Crystal & System & Theory & Number of unpaired electrons per defect of charge +2 \\
\hline
CrVO4-type VInO4 & native O interstitial & r²SCAN with HSE06 band edges & 2 \\